First-principles data

formula  method  remark  formation energy referenced to gas-phase CH4 and H2 [eV]
CH2CHCH2 adsorbed on Al-terminated NiAl(100)  rev-vdW-DF2  this method missed its lab check  1.32